## clean Mo(110) surface, reaction [O]* + Mo(CO)6 → [O]Mo(CO)5* + CO at a full inhibitor layer of acetic acid (bound by AcOH → C2H3O* + O* + ½ H2; 3.9 per nm²), 1.54 nm² cell, gas at 10 Pa
transition-state theory on optB88-vdW//r²SCAN+rVV10 results
remark: not checked against measurements; with estimated vibrations
Arrhenius activation energy for product desorption into the gas phase at 250 °C: 0.97 eV
lg(k_des/s⁻¹) for gaseous product desorption, T = 250 °C: 9.7

## OH-terminated disordered RuO2 layer on Ru(0001) at 3.8 OH/nm², modelling native ruthenium oxide, reaction O-H* + HfCp2Cl2 → O-Hf(C5H5)2Cl* + HCl (HfCp2Cl2 = dichlorobis(cyclopentadienyl)hafnium), 1.57 nm² cell, gas at 10 Pa
transition-state theory on optB88-vdW//r²SCAN+rVV10 results
remark: not checked against measurements; its electronic state is in doubt; one patch of a glass that a learned potential made
Arrhenius activation energy for product desorption into the gas phase at 250 °C: 0.52 eV
lg(k_des/s⁻¹) for gaseous product desorption, T = 250 °C: 10.2

## amorphous TiO2 with 4.1 OH per nm², carrying the product of O-H* + MoOCl4 → O-MoOCl3* + HCl, reaction MoOCl3* + H2 → MoHOCl2* + HCl, 1.46 nm² cell, gas at 10 Pa
transition-state theory on optB88-vdW//r²SCAN+rVV10 results
remark: not checked against measurements; one patch of a glass that a learned potential made; with estimated vibrations
Arrhenius activation energy for product desorption into the gas phase at 250 °C: 0.31 eV
lg(k_des/s⁻¹) for gaseous product desorption, T = 250 °C: 11.1

## amorphous SiO2 film surface with an areal OH density of 4.1/nm², reaction O-H* + Ru(EtCp)2 → O-Ru(EtCp)* + EtCpH (Ru(EtCp)2 = bis(ethylcyclopentadienyl)ruthenium) at a full inhibitor layer of (dimethylamino)dimethyl(octyl)silane (bound by SiMe2(nOct)(NMe2) + H* → SiC10H23* + C2H7N; 2.8 per nm²), less one molecule per cell,, 1.45 nm² cell, gas at 10 Pa
transition-state theory on r²SCAN+rVV10 results
remark: not checked against measurements; one patch of a glass that a learned potential made; the reference layer relaxed to a lower form; the separated products may be too high; the slab has a lower form; with estimated vibrations
Arrhenius activation energy for product desorption into the gas phase at 250 °C: 1.00 eV
log10 of the frequency factor for desorption of the gaseous product in s⁻¹ at 250 °C: 20.5
lg(k_des/s⁻¹) for gaseous product desorption, T = 250 °C: 10.9

## amorphous Si3N4 surface with 4.3 NH2 nm⁻² and 4.3 NH nm⁻², reaction N-H* + Mn(EtCp)2 → N-Mn(EtCp)* + EtCpH (Mn(EtCp)2 = bis(ethylcyclopentadienyl)manganese), 1.16 nm² cell, gas at 10 Pa
transition-state theory on rev-vdW-DF2//r²SCAN+rVV10 results
remark: not checked against measurements; includes a change of spin, on which the methods differ by about 1 eV; its edge-sharing tetrahedra may be unusually reactive; one patch of a glass that a learned potential made; the slab has a lower form
Arrhenius activation energy for product desorption into the gas phase at 250 °C: 0.62 eV

## amorphous HfO2 film surface with an areal OH density of 6.7/nm², reaction O-H* + Mo(NtBu)2(NMe2)2 → O-Mo(NtBu)2(NMe2)* + HNMe2 (Mo(NtBu)2(NMe2)2 = bis(tert-butylimido)bis(dimethylamido)molybdenum), 2.39 nm² cell, gas at 10 Pa
transition-state theory on r²SCAN+rVV10 results
remark: not checked against measurements; one patch of a glass that a learned potential made
Arrhenius activation energy for product desorption into the gas phase at 250 °C: 0.83 eV
log10 of the frequency factor for desorption of the gaseous product in s⁻¹ at 250 °C: 20.0
lg(k_des/s⁻¹) for gaseous product desorption, T = 250 °C: 12.0

## wurtzite CoO(0001) with 5.7 bridging OH per nm² (a model of cobalt's native oxide), carrying the product of Ru(tmm)(CO)3 → C7H5O3Ru* + H* (by C-H scission, and then H2O leaves to the gas, taking the surface's OH with it), reaction Ru(CO)3(C4H5)* + H2 → Ru(CO)2(C4H5)(H2)* + CO, 1.40 nm² cell, gas at 10 Pa
transition-state theory on optB88-vdW//r²SCAN+rVV10 results
remark: not checked against measurements; the precursor's own reaction is doubtful; this method nearly closes the oxide's gap
Arrhenius activation energy for product desorption into the gas phase at 250 °C: 0.54 eV
lg(k_des/s⁻¹) for gaseous product desorption, T = 250 °C: 10.7

## bare W(110), reaction C8H17S* + H2O → OctSH + OH* at a full inhibitor layer of 1-octanethiol (bound by OctSH → C8H17S* + ½ H2; 6.1 per nm²), 1.48 nm² cell, gas at 10 Pa
transition-state theory on r²SCAN+rVV10 results
remark: this method missed its lab check on layers' densities and losses
Arrhenius activation energy for product desorption into the gas phase at 250 °C: 1.22 eV
log10 of the frequency factor for desorption of the gaseous product in s⁻¹ at 250 °C: 20.7
lg(k_des/s⁻¹) for gaseous product desorption, T = 250 °C: 8.9

## hydroxylated rutile SnO2(110) with terminal and bridging OH at 4.7 and 4.7 per nm² respectively, reaction C3H9OSi* + H* → C3H10OSi at a full inhibitor layer of (dimethylamino)trimethylsilane (bound by SiMe3(NMe2) + H* → SiC3H9* + C2H7N; 2.3 per nm²), 1.29 nm² cell
transition-state theory on ωB97M-V//r²SCAN+rVV10 results
remark: r2SCAN+rVV10 missed its lab check on layers' densities and losses; sensitive to the slab's thickness
Arrhenius activation energy for product desorption into the gas phase at 250 °C: 2.16 eV
lg(k_des/s⁻¹) for gaseous product desorption, T = 250 °C: -2.0

## amorphous MoO3 with 4.1 OH per nm² (a model of molybdenum's native oxide), reaction O-H* + Hf(NMe2)4 → O-Hf(NMe2)3* + HNMe2 (Hf(NMe2)4 = tetrakis(dimethylamido)hafnium) at a full inhibitor layer of bis(dimethylamino)dimethylsilane (bound by SiMe2(NMe2)2 + H* → SiC4H12N* + C2H7N; 2.0 per nm²), 1.46 nm² cell, gas at 10 Pa
transition-state theory on r²SCAN+rVV10 results
remark: not checked against measurements; one patch of a glass that a learned potential made; with estimated vibrations
Arrhenius activation energy for product desorption into the gas phase at 250 °C: 0.91 eV
log10 of the frequency factor for desorption of the gaseous product in s⁻¹ at 250 °C: 18.8
lg(k_des/s⁻¹) for gaseous product desorption, T = 250 °C: 10.0

## hydroxylated wurtzite ZnO(0001), with 5.6 bridging OH per nm², reaction [C6H6N]* + MoCl5 → Cl* + [C6H6N]MoCl4 at a full inhibitor layer of aniline (bound by aniline + OH* → C6H6N* + H2O; 4.9 per nm²), less one molecule per cell,, 1.44 nm² cell, gas at 10 Pa
transition-state theory on rev-vdW-DF2//r²SCAN+rVV10 results
remark: not checked against measurements; in the adsorbed product the ligand only bridges to the surface; its electronic state is in doubt; other bonds change too; the polar slab has an unscreened field; the reference layer relaxed to a lower form; with estimated vibrations
Arrhenius activation energy for product desorption into the gas phase at 400 °C: 1.00 eV
lg(k_des/s⁻¹) for gaseous product desorption, T = 400 °C: 11.4

## Si(100)-(2×1), with one H on each dimer atom, carrying the product of Si-H* + Ru(EtCp)(dmpd) → Si-Ru(EtCp)* + Hdmpd, reaction Ru(EtCp)* + H2 → RuH* + EtCpH, 1.18 nm² cell, gas at 10 Pa
transition-state theory on r²SCAN+rVV10 results
remark: not checked against measurements; other bonds change too; the reference surface relaxed to a lower form
Arrhenius activation energy for product desorption into the gas phase at 250 °C: 2.31 eV
log10 of the frequency factor for desorption of the gaseous product in s⁻¹ at 250 °C: 18.9
lg(k_des/s⁻¹) for gaseous product desorption, T = 250 °C: -3.3